DFT results

PET-OMAD-S (machine-learned potential) predicts that La₂RbSe₄Tl in #187 has an energy of formation of -1.49 eV/atom.
r²SCAN predicts that Al₃Ru₄W in #65 has a density of 10.14 g/cm³, a mean distance to the nearest neighbour of 2.593 Å, a lattice constant a of 6.019 Å, a lattice constant b of 12.08 Å, a lattice constant c of 6.027 Å and a mean distance from the W site to its 8 nearest neighbours of 2.615 Å.
vdW-DF3-opt1 predicts that Cd₂PbSe₃ in #11 has a calculated smallest direct gap of 0.771 eV.
GGA-PBEsol predicts that Rh4Ni in R-3m has a lattice constant a of 2.652 Å, a lattice constant c of 31.95 Å, a density of 12.04 g/cm³ and a mean distance to the nearest neighbour of 2.593 Å.
MS1 gives Al₄CoCu₄Ni in #8 a density of states within about 0.2 eV of the Fermi level of 0.499 states/eV per atom.
GGA-PBEsol gives CsI₂KO₁₂Ti₂ in #5 (+0.8% (001) biaxial strain) an energy relative to the unstrained cell of 0.338 meV/atom and a mean in-plane stress, positive in tension of 0.508 GPa.
r²SCAN gives HfRuSi in #189 an energy of formation of -1.00 eV/atom.
HSE gives Cs₄CuKO₂S in #123 a mean electron mass of 0.52 m_e.
rev-vdW-DF2 predicts that MoSe₄Sn in #10 has an energy of formation of -0.33 eV/atom.
M06-SX predicts that Ba5Bi2OSe in P4/mmm has a calculated smallest direct gap of 0.942 eV.
BLYP gives Al₂Ni₃Y in #65 (remark: doubtful: it includes the strain energy of another functional's geometry) an energy of formation of -0.62 eV/atom.
GGA-PBEsol gives rhombohedral beta-CCuNS an energy of formation of 0.14 eV/atom.
GGA-PBEsol gives CrFe₂Mn₅Mo₄ in #12 an energy of formation of -0.08 eV/atom.
AM05 predicts that Nb₃Pt₂Ti₃ in #25 (remark: doubtful: it includes the strain energy of another functional's geometry) has an energy of formation of -0.57 eV/atom.
TM predicts that ZnPb2SnS4 in C2/m has a calculated smallest direct gap of 0.569 eV.
SevenNet-l3i5 (machine-learned potential) gives Ba₂Mg₆PbSi₂ in #8 a shear modulus (Hill average) of 14.98 GPa, a Young's modulus (Hill average) of 39.25 GPa, a Poisson's ratio (Hill average) of 0.310, a longitudinal speed of sound in a polycrystal of 3.851 km/s, a transverse speed of sound in a polycrystal of 2.022 km/s and an elastic Debye temperature of 221.3 K.
GGA-PBEsol gives CuGa₄Ir₃La₂ in #115 (+2% (110) biaxial strain) a density of states within about 0.2 eV of the Fermi level of 0.693 states/eV per atom, an energy relative to the unstrained cell of 3.690 meV/atom and a mean in-plane stress, positive in tension of 1.652 GPa.
r²SCAN predicts that MoN₂Ti in #25 has a calculated band gap of 0.00 eV.
r²SCAN predicts that Co₆CuNi₅ in #71 has a spin polarisation near the Fermi level of -68.09 % and a largest spin moment on one atom of 1.944 μB.
r²SCAN predicts that Cl₆CuKMn in #149 has a calculated band gap of 0.00 eV.
GGA-PBEsol predicts that Co₄NbPt in #216 (ε_biax = +3% in the (001) plane, all other strains zero) has a net moment of 0.86 μB/atom.
r2SCAN-L gives Al₄CoIrNi₂ in #107 an energy of formation of -0.69 eV/atom.
r2SCAN+D3(BJ) gives Hf₃S₅Se₅Ti₂ in #8 (-2% (010) biaxial strain) a calculated smallest direct gap of 0.192 eV.
r²SCAN predicts that Ga₂Pd₃SnSr₃ in #38 has a lattice constant a of 4.342 Å, a lattice constant b of 12.54 Å, a lattice constant c of 7.769 Å, a density of 6.595 g/cm³ and a mean distance to the nearest neighbour of 2.818 Å.